Computed values

Si hopping along O-Si⁴⁺-O in amorphous SiO2, model A (around 21: Si-O-Si 125° and 130°)
functional: PET-MAD (a learned potential)
energy change in the hop: 0.160 eV